DFT results

crystal	system	method	remark	electronic energy change of the reaction, ΔE [eV]	reaction free energy ΔG(T = 200 °C, p_i = 1 bar for each gas) [eV]	reaction free energy ΔG(T = 300 °C, p_i = 1 bar for each gas) [eV]	reaction free energy ΔG(T = 400 °C, p_i = 1 bar for each gas) [eV]
reaction Ru(cymene)(chd)(g) + 5/2 CH3OH(g) → Ru(s) + 8 C2H4(g) + 5/2 CO(g)	chd: 1,3-cyclohexadiene, cymene: p-cymene	optB88-vdW//rev-vdW-DF2	this method missed its lab check, putting depositions too far uphill	6.40	0.08	-1.09	-2.24
the reaction MoCl5(g) + 5/2 CH3CH(CH3)OH(g) → Mo(s) + 5/2 CH3C(CH3)O(g) + 5 HCl(g)	-	optB88-vdW//rev-vdW-DF2	this method missed its lab check, putting depositions too far uphill	2.75	-0.61	-1.19	-1.76
the reaction Ru(acac)2(CO)2(g) + 4/3 Al(CH3)3(g) → RuAl(s) + 1/3 Al(acac)(CH3)2(g) + 5/3 CH3CCC(CH3)O(g) + 17/6 CO(g) + 5/2 CH4(g) + 5/6 H2O(g)	acac: acetylacetonate	r2SCAN+rVV10//rev-vdW-DF2	this method missed its lab check, putting depositions too far uphill	3.82	-0.64	-1.50	-2.35
reaction Ti(C6H6)2(g) + 2 Al(CH3)2Cl(g) + 39/2 H2(g) → TiAl(s) + Al(CH3)Cl2(g) + 15 CH4(g)	-	r2SCAN+rVV10//rev-vdW-DF2	this method missed its lab check, putting depositions too far uphill	-17.22	-10.88	-10.18	-9.41
IrF6 (g) + 3 CH3CH(CH3)OH (g) = Ir (s) + 3 CH3C(CH2)OH (g) + 6 HF (g)	-	RPBE//rev-vdW-DF2	this method missed its lab check, putting depositions too far uphill	-2.58	-6.38	-7.10	-7.83
reaction 13 AlH(CH3)2(g) + TiF4(g) → Al3Ti(s) + 6 Al(CH3)3(g) + 4 Al(CH3)2F(g) + 13/2 H2(g)	-	rev-vdW-DF2	this method missed its lab check, putting depositions too far uphill	-7.51	-7.48	-7.54	-7.60
the reaction Co(iPr-dad)2(g) + 3/2 SiH3Cl(g) → CoSi(s) + 2 CH3CH(CH3)NCCHNC(CH3)CH3(g) + 1/2 SiHCl3(g) + 4 H2(g)	iPr-dad: 1,4-diisopropyl-1,4-diazabutadiene	RPBE//rev-vdW-DF2	this method missed its lab check, putting depositions too far uphill	1.28	-2.14	-2.73	-3.33
reaction 13/4 IrSi(s) + [IrCl3]2(g) → 7/4 Ir3Si(s) + 3/2 SiCl4(g)	-	optB88-vdW//rev-vdW-DF2	this method missed its lab check, putting depositions too far uphill	-6.25	-6.40	-6.43	-6.46
the reaction Co(acac)2(g) + H2(g) → Co(s) + 2 CH3CCH(g) + C2H4(g) + 2 CO(g) + 2 H2O(g)	acac: acetylacetonate	r2SCAN+rVV10//rev-vdW-DF2	this method missed its lab check, putting depositions too far uphill	7.00	2.62	1.77	0.93
reaction TaCp(CO)4(g) + 5/3 [AlH(CH3)2]3(g) → Al3Ta(s) + 2 Al(CH3)3(g) + CpH(g) + 4 CO(g) + 4 CH4(g)	-	r2SCAN+rVV10//rev-vdW-DF2	this method missed its lab check, putting depositions too far uphill	2.18	-3.06	-4.14	-5.18
reaction 6 Al(N(CH3)2)3(g) + 1/2 [ScBr3]2(g) → Al3Sc(s) + 3 AlBr(g) + 18 CH3NCH2(g) + 9 H2(g)	-	r2SCAN+rVV10//rev-vdW-DF2	this method missed its lab check, putting depositions too far uphill	34.43	14.24	10.71	7.18
net deposition reaction TiF4 (g) + 4 SiH2I2 (g) -> TiSi2 (s) + 2 SiF2 (g) + 4 H2 (g) + 4 I2 (g)	-	RPBE//rev-vdW-DF2	this method missed its lab check, putting depositions too far uphill	7.55	4.59	4.04	3.48
reaction Ni(iPr-amd)2(g) + 2 SiH4(g) → NiSi2(s) + 2 CH3CH(CH3)NCHCH3(g) + 2/3 CH3CHCH2(g) + 2 CH3CN(g) + 5 H2(g)	iPr-amd: N,N'-diisopropylacetamidinate	RPBE//rev-vdW-DF2	this method missed its lab check, putting depositions too far uphill	-0.02	-5.43	-6.41	-7.40
reaction RhCp(CO)2(g) + 5/2 N2H4(g) → Rh(s) + 5 HCN(g) + 2 CO(g) + 5 H2(g)	-	rev-vdW-DF2	this method missed its lab check, putting depositions too far uphill	6.66	-0.56	-1.75	-2.95
reaction Co(iPr-amd)2(g) + 4 SiH3Cl(g) → CoSi2(s) + 2 CH3CCH(g) + 2 SiCl2(g) + 4 CH3CN(g) + C2H4(g) + 11 H2(g)	iPr-amd: N,N'-diisopropylacetamidinate	rev-vdW-DF2	this method missed its lab check, putting depositions too far uphill	11.21	-0.96	-3.09	-5.23
reaction [RuCl2(CO)3]2(g) → 2 Ru(s) + 3 C(s) + 3 CO2(g) + 2 Cl2(g)	-	r2SCAN+rVV10//rev-vdW-DF2	this method missed its lab check, putting depositions too far uphill	2.83	0.57	0.13	-0.30